Within r2SCAN, a Zn atom (bonded to 5 O; 3.82 Å from the defect) at interstitial H (charge -1; as H on metal; nearest metals Zn at 1.6 Å, Zn at 1.9 Å, In at 2.2 Å, Zn at 3.0 Å and Zn at 3.1 Å) in a-InZnO (In:Zn = 1:3) (remark: not checked against measurements; a learned potential made the glass; usually not the lowest form at this charge; without the cell's charged background, about 0.2 eV higher per unit of positive charge; with the core hole its sign may differ) is found to have an initial-state ΔBE(Zn 1s) vs. the Zn mean in the defect-free film of -0.38 eV and a change in the atom's initial-state Zn 1s binding energy on introducing the defect of -0.02 eV.
A Zn atom (bonded to 5 O; to 4 O without the defect; 2.35 Å from the defect) at interstitial H (charge -1; as a hydroxyl; nearest metals Zn at 2.4 Å, Zn at 2.4 Å, Zn at 2.4 Å, Ga at 2.6 Å and In at 2.7 Å) in amorphous phase of In-Ga-Zn-O with 1:3:2 cation stoichiometry was studied in r2SCAN (remark: not checked against measurements; a learned potential made the glass; metals trap two of the electrons, and in HSE06 such forms are almost never as stable as charge +1; includes a lasting rearrangement of the glass; without the cell's charged background, about 0.2 eV higher per unit of positive charge; with the core hole its sign may differ), where its initial-state ΔBE(Zn 1s) vs. the Zn mean in the defect-free film equals 0.00 eV and its change in the atom's initial-state Zn 1s binding energy on introducing the defect equals -0.03 eV.